{"compound": "zinc-blende GaP", "space_group": "F-43m", "system": "vacancy of Ga, charge 0, spin 3/2, about Td symmetry, nucleus: P with 3 Ga at 2.36 Å, with the most spin, mean of 4 alike", "method": "PBEsol on HSE06 geometries", "net spin on the atom (in its Voronoi cell) [electrons]": 0.430}
{"compound": "the reaction Ru(C2H5)Cp(CO)2* → Ru(C2H4)Cp(CO)2* + H* on Ru(0001) precovered with 7.5 NH per nm²", "system": "1.59 nm² cell", "method": "harmonic transition-state theory on r2SCAN+rVV10//rev-vdW-DF2", "remark": "the same calculation in rev-vdW-DF2 missed its lab check on clean surfaces' barriers; may be too fast, as any rise to the separated fragments isn't counted", "log10 of the forward rate constant in s⁻¹ (200 °C)": 2.3, "log10 of the forward rate constant in s⁻¹ (300 °C)": 4.0, "log10 of the forward rate constant in s⁻¹ (400 °C)": 5.1, "log10 of the reaction probability per collision from the gas (300 °C, if the layer doesn't block it)": 0.0}
{"compound": "clean (110) surface of molybdenum", "system": "H2O adsorbed on a full inhibitor layer of acetic acid (bound by AcOH → C2H3O* + O* + ½ H2; 3.9 per nm²), 1.54 nm² surface unit cell, gas-phase pressure of 10 Pa", "method": "transition-state theory on r2SCAN+rVV10", "remark": "this method missed its lab check on layers' densities and losses", "log10 of the equilibrium fractional coverage by the intact molecule, ignoring reactions (250 °C)": -6.4}
{"compound": "4H-SiC", "space_group": "P63mc", "system": "As on Si's site next to interstitial C, 4H polytype, charge 0, spin 1/2, on the hexagonal site of Si, about Cs symmetry, nucleus: C with 3 Si at 1.87 to 1.90 Å and 1 As at 1.90 Å, 3.0 Å from the atom with the most spin, mean of 2 alike", "method": "PBEsol on HSE06 geometries", "isotropic ¹³C hyperfine coupling a [MHz]": 26.7, "axial ¹³C hyperfine coupling b (A∥ = a + 2b) [MHz]": 2.77, "net spin on the atom (in its Voronoi cell) [electrons]": 0.028}
{"compound": "clean copper (111) versus OH-terminated amorphous SiO2 (4.1 OH/nm²)", "system": "initial uptake of Hf(NO3)4 after the inhibitor acetic acid (100 Pa; a layer with a one-molecule gap in each cell wherever it stays), partial pressure of the precursor: 10 Pa", "method": "transition-state theory on r2SCAN+rVV10 (no better than guessing on published processes)", "remark": "this method missed its lab check on sticking probabilities; first steps on ideal surfaces, not a film's selectivity; one patch of a glass that a learned potential made; the limits are for a further step that takes 1 s or no time; the slab has a lower form; this approach missed its lab check on selectivity; uptake on Cu(111) is rough", "lower limit of log10 of the uptake rate on Cu(111) over that on SiO2 (150 °C)": 0.0, "upper limit of log10 of the uptake rate on Cu(111) over that on SiO2 (150 °C)": 1.2}
{"compound": "amorphous Al2O3 with 7.2 OH per nm²", "system": "reaction [C2F3O2]* + Mo(CO)6 → [C2F3O2]Mo(CO)5* + CO at a full inhibitor layer of CF3COOH (bound by CF3COOH + OH* → C2O2F3* + H2O; 3.6 per nm²), less one molecule per cell,, 1.11 nm² cell, gas at 10 Pa", "method": "transition-state theory on r2SCAN+rVV10", "remark": "not checked against measurements; one patch of a glass that a learned potential made; the slab has a lower form; with estimated vibrations", "log10 of the net rate per site in s⁻¹, ignoring competing reactions (150 °C)": -6.8, "log10 of the net rate per site in s⁻¹, ignoring competing reactions (250 °C)": -5.4, "log10 of the net rate per site in s⁻¹, ignoring competing reactions (350 °C)": -4.5}
{"compound": "hydrogen-containing amorphous carbon (36 at.% H, cell formula C96H54)", "system": "one HCl molecule, bottleneck in one glass model, ring made of 24 carbon atoms, centred 1.65 Å from the nearest unperturbed host atom, closest guest–host contact H–C at 1.62 Å", "method": "transition-state theory on r2SCAN+rVV10", "remark": "not checked against measurements; the glass is a bond-switching model; may hold only below about 10^4 Pa; for the intact gas, which may also react with the glass; a lower path may be missing; uncertain by an order of magnitude or more; a real film may be far more permeable", "log10 of the permeability in mol/(m s Pa) (that cell's, dilute gas, 25 °C)": -44.6}
{"compound": "baddeleyite-type HfO2", "system": "lithium atom occupying a hafnium lattice site (Li_Hf), total spin moment of 1 μB in the 0 charge state and 0 μB in the -1 charge state", "method": "HISS", "remark": "the host also self-traps holes; such barriers missed their lab check, and real ones can be far lower", "Marcus capture barrier (hole capture at charge -1) [eV]": 0.01}
{"compound": "HfO2 (polar orthorhombic, No. 29) doped with Sc and Nb on 6.25% and 6.25% of the cation sites respectively", "system": "zero stress, single Hf28Sc2Nb2O64 SQS, homogeneous polarization switching via Pbcm, O ions crossing the cation planes", "method": "r2SCAN meta-GGA", "remark": "the same calculation in r2SCAN+rVV10 missed its lab check; real films switch at far lower fields", "intrinsic coercive field from the path's steepest slope (forward) [MV/cm]": 18.0, "intrinsic coercive field from the path's steepest slope (backward) [MV/cm]": 17.8}
{"compound": "splitting of Si(OSiH3)(CH3)2–OSiH3 (a cluster mimicking low-k organosilica) at the Si–O bond by HF and H3O⁺ acting together in water", "system": "microsolvated by 3 additional H2O, c(preassociated etchant) = 1 mol/L, direct path without an adduct", "method": "PBE0-D3(BJ)/SMD//B3LYP-D4", "remark": "this method missed its lab check; the change with temperature is unreliable", "log10 of the Eyring rate per bond in s⁻¹ (80 °C, 1 mol/L of preassociated etchant)": -1.2}
{"compound": "amorphous In-Ga-Zn oxide (In:Ga:Zn = 5:1:6)", "system": "O atom (bonded to 2 In and 2 Zn at 2.00 to 2.21 Å), defect-free, quenched sample 4", "method": "HSE06 on r2SCAN geometries", "remark": "such values missed their lab check; a learned potential made the glass; the sign means little, as η is near 1", "quadrupole coupling C_Q of ¹⁷O [MHz]": 2.41}
{"compound": "a-Al2O3/a-InGa3Zn2O8 interface with a nearby oxygen vacancy", "system": "interface 1, depth 0.7 Å into a-Al2O3, 3 aluminum neighbors", "method": "HISS", "remark": "one site in one model; shallow levels aren't counted; a lower structure may be missing", "stable charge across the gap of amorphous InGa3Zn2O8 [e]": 2}
{"compound": "near-interface Ge dangling-bond defect backed by one Ge and two Si at SiO2 on relaxed Si0.25Ge0.75(001)", "system": "1.4 Å into the Si0.25Ge0.75 from interface 1, total charge +1, reaction: Ge-H + H on an anion → bare Ge + H2", "method": "r2SCAN meta-GGA", "remark": "one path at one site in one model; the reactants have a lower arrangement; the same calculation in HSE06 missed its lab check", "forward barrier [eV]": 0.07, "reaction energy (final less initial state) [eV]": -0.36}
{"compound": "threefold-coordinated Ge atom with one dangling bond and three O neighbours, near the interface between GeO2 and Ge(001)", "system": "3.7 Å into the amorphous GeO2 from interface 2, total charge +1, reaction: Ge-H + H on an anion → bare Ge + H2", "method": "HSE06 hybrid DFT", "remark": "one path at one site in one model; not checked against measurements", "energy of the initial state relative to the neutral dangling bond alone, H2 in the gas and a hole at the valence edge of Ge [eV]": -1.19, "energy of the transition state relative to the neutral dangling bond alone, H2 in the gas and a hole at the valence edge of Ge [eV]": 0.29, "energy of the final state relative to the neutral dangling bond alone, H2 in the gas and a hole at the valence edge of Ge [eV]": 0.25}
{"compound": "pristine aluminum (111) substrate", "system": "Cl atom (bonded to B) of intact adsorbed BCl3, surface concentration Γ = 0.91 nm⁻²", "method": "r2SCAN ΔSCF on r2SCAN+rVV10 geometries", "remark": "its lab check passed, but had no case like this", "core-level Cl 2p3/2 binding energy (from the Fermi level, calibrated to one measured line) [eV]": 199.20}
{"compound": "B-substituted tetragonal MoSi2(110) (one Mo site, 0.1 Å below the Mo/Si-terminated surface)", "system": "B shifts off the site during geometry optimization", "method": "RPBE on rescaled rev-vdW-DF2 geometries", "remark": "the same calculation in rev-vdW-DF2 missed its lab check on pure metals; reference state: metastable, as the impurity lies lower away from the site", "segregation energy (from the like site 4.6 Å deep, negative if this site is favored) [eV]": -2.72}
{"compound": "rhombohedral Bi2Te3", "system": "chromium atom occupying a bismuth lattice site (Cr_Bi)", "method": "DD-RSH-CAM", "distance from the Cr atom to its nearest neighbour, Te (charge 0) [Å]": 2.82, "displacement of the Cr atom from the lattice site (charge 0) [Å]": 0.31, "distance from the Cr atom to its nearest neighbour, Te (charge -1) [Å]": 2.90, "displacement of the Cr atom from the lattice site (charge -1) [Å]": 0.20}
{"compound": "surface reaction SiClOCH(CH2N(CH3)2)(CH3)(ads) → SiOCH(CH2N(CH3)2)(CH3)(ads) + Cl(ads) on δ-Ni2Si(100) (Ni termination, b < a < c setting)", "method": "harmonic transition-state theory on rev-vdW-DF2", "remark": "this method missed its lab check on barriers; the barrier may be far too high, as the path may not begin at the reactant's lowest pose", "log10 of the forward rate constant in s⁻¹ (200 °C)": 8.0, "log10 of the forward rate constant in s⁻¹ (300 °C)": 8.8, "log10 of the forward rate constant in s⁻¹ (400 °C)": 9.4, "log10 of the backward rate constant in s⁻¹ (300 °C, per site at unit coverages)": 9.2}
{"compound": "CH3CH2C(ads) → CH3CHC(ads) + H(ads) on Al-terminated γ-TiAl(110)", "method": "harmonic transition-state theory on rev-vdW-DF2", "remark": "this method missed its lab check on barriers", "log10 of the forward rate constant in s⁻¹ (200 °C)": 4.5, "log10 of the forward rate constant in s⁻¹ (300 °C)": 5.9, "log10 of the forward rate constant in s⁻¹ (400 °C)": 6.9, "log10 of the backward rate constant in s⁻¹ (300 °C, per site at unit coverages)": 4.7}
{"compound": "the reaction NHN* → N2* + H* on N-terminated ε-TaN(10-11)", "method": "harmonic transition-state theory on r2SCAN+rVV10//rev-vdW-DF2", "remark": "the same calculation in rev-vdW-DF2 missed its lab check on barriers", "log10 of the forward rate constant in s⁻¹ (200 °C)": -0.8, "log10 of the forward rate constant in s⁻¹ (300 °C)": 1.6, "log10 of the forward rate constant in s⁻¹ (400 °C)": 3.3, "log10 of the backward rate constant in s⁻¹ (300 °C, per site at unit coverages)": -2.4}
{"compound": "cubic CoSi2", "space_group": "Fm-3m", "system": "C1 fluorite lattice, fully relaxed shear along [100] on the (001) plane", "method": "r2SCAN meta-GGA", "remark": "past the first instability in r2SCAN", "stiffness of the softest long-wavelength acoustic wave (at 10.5% shear strain) [GPa]": 22.7, "stiffness of the softest long-wavelength acoustic wave (at 14% shear strain) [GPa]": 17.5, "stiffness of the softest long-wavelength acoustic wave (at 17.5% shear strain) [GPa]": 20.2, "stiffness of the softest long-wavelength acoustic wave (at 28% shear strain) [GPa]": 29.6}
{"compound": "elementary step WOCl* + * → WO* + Cl* on tetragonal WSi2(112) with Si termination", "method": "optB88-vdW//rev-vdW-DF2", "remark": "this method puts whole depositions too far uphill", "reaction energy (each species adsorbed separately) [eV]": 0.10}
{"compound": "monoclinic (P21/c) HfO2 with Ba on 6.25% of the cation sites and compensating vacancies on 3.12% of the O sites", "system": "clamped to the polar phase's (001) plane at +2% biaxial strain, in its own lowest orientation, one quasi-random Hf30Ba2O62 cell", "method": "r2SCAN+rVV10", "remark": "the monoclinic phase is strongly distorted", "effective coordination number of Ba": 6.2, "mean bond length of Ba [Å]": 2.582, "effective coordination number of Hf": 6.3, "mean bond length of Hf [Å]": 2.115, "effective coordination number of O": 3.2, "mean bond length of O [Å]": 2.119}
{"compound": "wurtzite Al0.67Sc0.33N alloyed with Lu at 12.5% of the cation sites", "system": "cell and ions relaxed to zero stress, single Al26Sc16Lu6N48 SQS cell", "method": "r2SCAN+rVV10", "volume per cation site [Å³]": 24.24, "c/a ratio": 1.480, "mean internal parameter u": 0.4064}
{"compound": "krypton–barium neutral-atom pair in isolation", "system": "lowest electronic state found, interaction energy divided by the bare nuclear Coulomb repulsion", "method": "scalar-relativistic r2SCAN", "remark": "not checked against measurements", "screening function (0.8 Å apart)": 0.0165, "screening function (0.9 Å apart)": 0.0120, "screening function (1 Å apart)": 0.00899, "screening function (1.1 Å apart)": 0.00690, "screening function (1.2 Å apart)": 0.00533, "screening function (1.3 Å apart)": 0.00413}
{"compound": "gas-phase negative ion formation via e⁻ + (CF3)2CHOH → (CF3)2COH + H⁻", "system": "parent molecule: hexafluoroisopropanol", "method": "ωB97M-V//ωB97X-D3(BJ)", "remark": "not checked against measurements", "thermochemical threshold energy at 0 K [eV]": 3.28}
{"compound": "CuAu-type InGaAs2", "system": "arsenic antisite on the gallium site (As_Ga), In and Ga in alternate (001) planes (the real alloy is mostly random), charge 0, atom: As with 4 As at 2.58 to 2.63 Å, part of the defect", "method": "r2SCAN meta-GGA", "Bader charge of As (ground state) [e]": 0.25, "change in the Bader charge of As (from the perfect crystal) [e]": 0.94}
{"compound": "Si(100)-(2×1), with one F on each dimer atom", "system": "etch step F2(g) → F (on a further Si) + F (on the site's neighbour Si and the site's own Sn), with the surface's Si-Sn (the named bond) parted (the first reaction of F2 near the Sn-Si back bond of (*Si)2SnF2; once the site has reacted with 1 F2; Sn in place of the reacting Si atom), 1.18 nm² cell", "method": "r2SCAN+rVV10", "remark": "the saddle may be that of another motion", "zero-point correction to the activation barrier (from the adsorbed state) [eV]": -0.01, "zero-point correction to the transition-state energy (relative to the separated reactants) [eV]": 0.01}
{"compound": "InGaZnO4 in a low-density amorphous state at 4.75 g/cm³", "system": "H atom (of a hydroxyl; nearest O at 0.996 and 1.74 Å; its O has Zn at 2.12 Å (which has 4 O), Zn at 2.13 Å (4 O), In at 2.21 Å (6 O)) at interstitial H (charge +1; as a hydroxyl; nearest metals Zn at 2.5 Å, In at 2.6 Å, Zn at 2.6 Å, In at 2.8 Å and In at 3.0 Å)", "method": "HSE06 on r2SCAN geometries", "remark": "such values missed their lab check, which had only other elements; a learned potential made the glass", "quadrupole coupling C_Q of ²H [MHz]": 0.204, "field-gradient asymmetry η": 0.06}
{"compound": "an O vacancy in amorphous In-Ga-Zn oxide (In:Ga:Zn = 10:1:1)", "system": "mean over samples", "method": "DD-PBE0 + transition-state theory with r2SCAN prefactors", "remark": "a learned potential made the glass; not checked against measurements", "activation energy of the defect's diffusivity (charge +2, 100 to 400 °C) [eV]": 1.27}
{"compound": "non-crystalline In–Ga–Zn oxide with [In]:[Ga]:[Zn] = 4:2:3", "system": "Zn atom (bonded to 4 O; 3.29 Å from the defect) at an O vacancy holding two H (charge +2; as one H on metal and a hydroxyl; the missing O was bonded to 3 In and 1 Zn; nearest metals In at 2.0 Å, Zn at 2.1 Å, In at 2.3 Å, In at 2.7 Å and Ga at 3.1 Å)", "method": "r2SCAN meta-GGA", "remark": "such values missed their lab check; a learned potential made the glass", "quadrupole coupling C_Q of ⁶⁷Zn [MHz]": 12.0, "field-gradient asymmetry η": 0.41}
{"compound": "pre-reaction complex of the gas-phase ligand exchange ScCl3 + AlH(CH3)2 → ScHCl2 + Al(CH3)2Cl", "system": "singlet spin state", "method": "ωB97X-D3(BJ)", "Sc-Cl distance (bond that the reaction breaks) [Å]": 2.40, "Sc-Cl Mayer bond order (bond that the reaction breaks)": 0.68, "Al-H distance (bond that the reaction breaks) [Å]": 1.58, "Al-H Mayer bond order (bond that the reaction breaks)": 0.97, "Sc-H distance (bond that the reaction forms) [Å]": 4.10, "Sc-H Mayer bond order (bond that the reaction forms)": 0.00}